NiFe3Ir3 (space group Cmcm, no. 63)
functional: r²SCAN
remark: not the ground state; doubtful
ΔH_mix relative to Ir3Ni4 (I4/mmm) and Ir3Fe4 (I4/mmm): 18.35 meV atom⁻¹